DFT results

amorphous ternary oxide containing indium and zinc in a mole ratio of 1 to 5, In atom (neighbours O at 2.11, 2.11, 2.12, 2.17 and 2.32 Å; nearest metal Zn at 2.89 Å; 2.74 Å from the defect) at interstitial H (charge 0; as H on metal; nearest metals Zn at 1.6 Å, Zn at 1.8 Å, In at 2.7 Å, Zn at 2.9 Å and Zn at 2.9 Å) | LAK on r2SCAN geometries (remark: a learned potential made the glass; the structure isn't a minimum in HSE06; this form is never the stable one in HSE06) | net s spin on the atom (in its PAW sphere): -0.002 electrons | net p spin on the atom (in its PAW sphere): -0.003 electrons | net d spin on the atom (in its PAW sphere): 0.000 electrons
β-Si3N4, P interstitial migration, path: the lowest for long-range travel along one line, charge +1 | r2SCAN meta-GGA (remark: not checked against measurements) | migration barrier: 0.21 eV
atomic Cl adsorbed on 4H-SiC(000-1), with one H on each top C atom, surface concentration 1.02E14 cm-2 | r2SCAN+rVV10 (remark: the gap nearly closes, so it's sensitive to the cell and method) | net Bader charge on the adsorbate: -0.62 e | vacuum level shift on adsorption: 2.24 eV | magnitude of the adsorbate's Hirshfeld spin moment: 0.28 μB
RhF6 on Si-terminated MnP-type RhSi(011), axes b < a < c | detailed balance with unit sticking on optB88-vdW//rev-vdW-DF2 (remark: the same calculation in rev-vdW-DF2 missed its lab check on binding energies) | log10 of the desorption rate constant in s⁻¹ (200 °C): -53.8 | log10 of the desorption rate constant in s⁻¹ (300 °C): -41.7 | log10 of the desorption rate constant in s⁻¹ (400 °C): -33.3
amorphous InGaZnO4 of low density (5.53 g/cm³), O atom (bonded to 2 Ga and 1 Zn at 1.83 to 1.92 Å), defect-free, quenched sample 2 | LAK on r2SCAN geometries (remark: such values missed their lab check; a learned potential made the glass) | quadrupole coupling C_Q of ¹⁷O: 5.67 MHz
dissociative electron capture by (SiH3)2O in the gas phase giving SiH3 + SiH3O⁻ | r2SCAN-D4//ωB97X-D3(BJ) (remark: not checked against measurements) | thermochemical threshold energy at 0 K: 2.06 eV
cubic Si in Fd-3m, slip by 1/6[11-2] on the (111) plane, glide set, 3% tensile strain normal to the slip plane, including the work done against the constant normal stress | r2SCAN meta-GGA | slip vector length: 2.223 Å
wurtzite ZnO, vacancy-N pair (V_Zn–N_O), charge +1, spin 1, about C1 symmetry, nucleus: O with 4 Zn at 1.94 to 1.98 Å, 3.34 Å from the atom with the most spin | r2SCAN on HSE06 geometries | quadrupole coupling eQVzz/h of ¹⁷O: -0.54 MHz | net spin on the atom (in its Voronoi cell): 0.017 electrons
Mo(C6H6)2/Mo(111) adsorption system | RPBE//rev-vdW-DF2 (remark: the same calculation in rev-vdW-DF2 missed its lab check) | adsorption energy (negative if bound): 0.27 eV | formation energy (against Mo(s), CH4(g) and H2(g)): 16.12 eV
cubic ZrH2, r2SCAN-relaxed structure | HSE06 + Boltzmann transport with a constant mean free path (remark: the same calculation in r2SCAN missed its lab check; the lattice has imaginary phonons at 295 K in one or more functionals) | ordinary weak-field Hall coefficient at 295 K (negative if electron-like): -2.15 ×10⁻¹⁰ m³/C
rupture of the Si–O bond of the HSQ model compound SiH3–OSiH3 by the F⁻ anion in aqueous media, 3 additional explicit H₂O, etchant at 1 mol L⁻¹, associative reaction path | ωB97M-V/SMD//B3LYP-D4 (remark: this method missed its lab check; rough, as its top isn't a saddle) | gas-phase electronic part of the Gibbs energy barrier at 25 °C: -50.3 kJ/mol | continuum solvation part of the Gibbs energy barrier at 25 °C: 56.5 kJ/mol | zero-point part of the Gibbs energy barrier at 25 °C: 7.3 kJ/mol | thermal enthalpy part of the Gibbs energy barrier at 25 °C: -3.1 kJ/mol | entropic (-TΔS) part of the Gibbs energy barrier at 25 °C: 57.7 kJ/mol
pre-reactive complex for the protonolysis reaction SiH3N(CH3)2 + HCOOH → SiH3OCHO + HN(CH3)2 in the gas phase, S = 0 | PW6B95-D3(BJ)//ωB97X-D3(BJ) (remark: not checked against measurements) | enthalpy at 298 K relative to the separated reactants: -35.1 kJ/mol